crystal, symmetry, functional, result
pyrite-type platinum diphosphide, "Pa-3, No. 205", DD-r²SCANH with spin-orbit coupling, calculated band gap 1.78 eV
Cd2GeSi3As4, "P1, No. 1", r2SCAN, calculated band gap 1.03 eV
CsAuF3, I4/mmm, r2SCAN, magnetic moment 0.00 μB/atom
Ruddlesden–Popper Sr3V2O7, "I4/mmm, No. 139", PBE, formation energy -2.75 eV/atom
LaFeReO6, "P1, No. 1", r2SCAN, formation energy -2.26 eV/atom
Cu2SnBr6, P-1, r²SCAN+rVV10, volume 26.6 Å³/atom
CuBrCl, "P2_1, No. 4", r²SCAN+rVV10, largest atomic moment 0.53 μB; magnetisation 0.00 T; lead of parallel spins over the best other order -4 meV per magnetic atom
T2-MgAl2C2, P-3m1, HSE06, calculated least direct gap 3.83 eV
KFe2N2, "I4/mmm, No. 139", PBE, density 4.52 g/cm³; energy above competing phases -58 meV/atom; cohesive energy 4.41 eV/atom; states at Fermi level 0.50 per eV per atom
MnInCl3, "R-3, No. 148", r²SCAN+rVV10, largest atomic moment 4.43 μB; magnetisation 0.00 T; lead of parallel spins over the best other order -1 meV per magnetic atom
CsH4F5, Fdd2, r2SCAN, volume 14.4 Å³/atom
ZrNb3, "Cmmm, No. 65", r2SCAN, magnetic moment 0.00 μB/atom